Computed values

Within revPBE, tetragonal Li4AsH (#88) (-1.5% [001] uniaxial strain) is found to have an electron effective mass of 0.33 m0. tetragonal Sr2HfZrO6 (#123) (external pressure of 5 GPa) was studied in PBEsol, where its cell parameter a equals 5.766 Å, its lattice parameter c equals 4.077 Å, its D_calc equals 6.628 g/cm^3, its mean nearest-neighbour distance equals 2.203 Å, its smallest first-neighbour distance of hafnium equals 2.029 Å and its maximum first-shell Hf–neighbour separation r_max equals 2.038 Å.